First-principles data

Calculations on Be on Ga's site next to Zn on Ga's site in beta-Ga2O3 (C2/m) (in its lowest form at each charge) with DFT-r2SCAN (remark: the supercell may bias an open shell's anisotropy; not checked against measurements) yield a formation energy shift per percent of tensile biaxial (001) strain, q = -1, at E_F = E_V of 61 meV/% and a rate of change of formation energy with axial tensile strain, stress applied along [100] only, charge -1, electron chemical potential at the valence band maximum of -1 meV/%. With DFT-r2SCAN, we obtain for a pair made of N incorporated on the O sublattice and Ta incorporated on the Hf sublattice (N_O–Ta_Hf) in baddeleyite-type HfO2 (in its lowest form at each charge) (remark: the supercell may bias an open shell's anisotropy; not checked against measurements) a formation energy shift per percent of tensile biaxial (001) strain, q = -1, at E_F = E_V of -20 meV/% and a rate of change of formation energy with axial tensile strain, stress applied along [100] only, charge -1, electron chemical potential at the valence band maximum of -55 meV/%. Calculations on a pair made of Al incorporated on the Si sublattice and Mg incorporated on the Si sublattice (Al_Si–Mg_Si) in β-Si3N4 (in its lowest form at each charge) with HSEsol (remark: the supercell may bias an open shell's anisotropy; not checked against measurements) yield a formation energy sensitivity to equibiaxial tensile strain in the (001) plane for the defect with charge 0, ∂E_form/∂ε of -353 meV/%, a lowest slope of formation energy vs. tensile strain among defect orientations, uniaxial stress along [100], charge 0 of -202 meV/% and a strain sensitivity of the defect formation energy under [100] uniaxial tensile stress, signed maximum over orientations (q = 0) of -45 meV/%. With DFT-HSE06, we obtain for Co incorporated on the Sn sublattice (Co_Sn) in rutile SnO2 (in its lowest form at each charge) (remark: the spin is unsure; the supercell may bias an open shell's anisotropy; not checked against measurements) a formation energy shift per percent of tensile biaxial (001) strain, q = +1, at E_F = E_V of 146 meV/% and a rate of change of formation energy with axial tensile strain, stress applied along [100] only, charge +1, electron chemical potential at the valence band maximum of 30 meV/%. Calculations on a fluorine divacancy (Va_F–Va_F) in cubic CaF2 (in its lowest form at each charge) with DFT-r2SCAN (remark: the supercell may bias an open shell's anisotropy; not checked against measurements) yield a lowest (most negative or least positive) strain derivative of the formation energy among defect orientations, (001) biaxial tension, charge state +1, Fermi level at the valence band maximum of -16 meV/%, a maximum dE_f/dε over defect orientations for biaxial tensile strain in the (001) plane, q = +1, E_F at the VBM of -14 meV/%, a strain sensitivity of the defect formation energy under [110] uniaxial tensile stress, signed minimum over orientations (q = +1, Fermi level at VBM) of -8 meV/% and an upper limit over orientations of the formation energy vs. tensile strain slope, uniaxial stress along [110], charge +1, Fermi energy at the valence band edge of -1 meV/%. With HSEsol, we obtain for a pair made of La incorporated on the Zr sublattice and Y incorporated on the Zr sublattice (La_Zr–Y_Zr) in zircon (ZrSiO4) (in its lowest form at each charge) (remark: the supercell may bias an open shell's anisotropy; not checked against measurements) a formation energy shift per percent of tensile biaxial (001) strain, q = +1, at E_F = E_V of -430 meV/%, a strain sensitivity of the defect formation energy under [100] uniaxial tensile stress, signed minimum over orientations (q = +1, Fermi level at VBM) of -226 meV/% and an upper limit over orientations of the formation energy vs. tensile strain slope, uniaxial stress along [100], charge +1, Fermi energy at the valence band edge of -181 meV/%. Calculations on vanadium incorporated on the Hf sublattice in HfSiO4 (I41/amd) (in its lowest form at each charge) with DD-r²SCAN (remark: the supercell may bias an open shell's anisotropy; not checked against measurements) yield a formation energy shift per percent of tensile biaxial (001) strain, q = -1, at E_F = E_V of 78 meV/%, a strain sensitivity of the defect formation energy under [100] uniaxial tensile stress, signed minimum over orientations (q = -1, Fermi level at VBM) of 15 meV/% and an upper limit over orientations of the formation energy vs. tensile strain slope, uniaxial stress along [100], charge -1, Fermi energy at the valence band edge of 59 meV/%. Calculations on a pair made of C incorporated on the O sublattice and La incorporated on the Zr sublattice (C_O–La_Zr) in monoclinic ZrO2 (P21/c) (in its lowest form at each charge) with DFT-r2SCAN (remark: the supercell may bias an open shell's anisotropy; not checked against measurements) yield a formation energy sensitivity to equibiaxial tensile strain in the (001) plane for the defect with charge 0, ∂E_form/∂ε of -227 meV/% and a strain coefficient of the formation energy for uniaxial stress along [100], tension positive, charge state q = 0 of -64 meV/%.